| formula | space group | case | method | result | measured |
|---|---|---|---|---|---|
| AlGeS | R3̄m, No. 166 | start: HSE06 | G0W0@HSE06 | smallest direct quasiparticle gap from G0W0 on top of HSE06 1.66 eV; smallest vertical gap relative to the band gap Eg, both from HSE06-based G₀W₀ 0.17 eV | - |
| TlTaF₆ | R3̄m, No. 166 | - | DFT-HSE06 | calculated energy band gap 6.90 eV | - |
| AgCuBr₂ | P4̄m2, No. 115 | - | r2SCAN+rVV10 | volume per atom 25.5 Å3/atom | - |
| Ac₂NiPdO₆ | R3̄, No. 148 | - | r2SCAN+rVV10 | largest atomic magnetic moment 1.43 μ_B; Js 0.00 T; ferromagnetic stabilization energy relative to the lowest competing magnetic order -68 meV per magnetic atom | - |
| NaLi2Zn3P3 | R3m | no spin | r2SCAN+rVV10 | mass per unit volume 3.81 g/cc; atomisation energy per atom 2.74 eV/atom | - |
| NiF₃ | R3̄, No. 148 | start: HSE06 | spin-polarised G0W0@HSE06 (with PBE+U's spin-orbit coupling added) | fundamental gap from one-shot GW on top of HSE06 including spin–orbit effects 3.12 eV; energy separation between spin-up and spin-down conduction band minima from one-shot GW on HSE06 with spin-orbit interaction 0.07 eV; offset of the lowest unoccupied d level above the conduction band edge from HSE06-based G₀W₀ including spin-orbit coupling 0.00 eV | - |
| YFe₃CoB | P6/mmm, No. 191 | - | DFT-r2SCAN | largest atomic magnetic moment 2.51 μ_B; Js 0.00 T; abs((N_↑ − N_↓)/(N_↑ + N_↓)) at EF 0.0 %; ferromagnetic stabilization energy relative to the lowest competing magnetic order -10 meV per magnetic atom | ordered moment 2.1 μB (for Fe, 300 K, 2c site, neutron diffraction), saturation moment per atom 1.02 μB |
| KSi₂O₄Cl | R3̄m, No. 166 | - | r2SCAN+rVV10 | mass per unit volume 2.02 g/cc; E_hull (compound itself excluded from the hull) 74 meV atom⁻¹; atomisation energy per atom 5.70 eV/atom | - |
| FeGa₃O₆ | Cm, No. 8 | - | DFT-r2SCAN | mass per unit volume 5.58 g/cc; E_hull (compound itself excluded from the hull) 88 meV atom⁻¹; atomisation energy per atom 4.92 eV/atom | - |
| NdRhAs | I4₁md, No. 109 | - | DFT-r2SCAN | mass per unit volume 8.42 g/cc; Fermi-level density of states 0.473 per eV per atom | - |
| YPtB | P2₁3, No. 198 | - | DFT-PBE | magnetic moment 0.00 μB per atom | - |
| RbKBiAs | P2₁2₁2₁, No. 19 | - | r2SCAN+rVV10 | G 9 GPa; E-modulus 22 GPa | - |